We ran HSE06 on Cd substituting for Ga in BaCaZn2Ga2 (P-3m1) (1 in 8) and found that its substitution energy is 0.4 eV.
We ran r²SCAN on BaAl4O7 (P6_3/m) and found that its formation energy is -3.3 eV/atom.
We ran r²SCAN on a Zr2Zn3(110) slab (Fdd2) (7.7 Å film) and found that its mean distance to the nearest neighbour is 2.578 Å, its distance between the film's outermost nuclei is 6.529 Å and its shortest distance between two atoms is 2.442 Å.
When the neutral V(Al) defect (5-fold site) in La3Au8Al3 (P-1) (28-atom cell) is calculated with HSE06, the density of states within about 0.4 eV of the Fermi level is 0.438 states/eV per atom.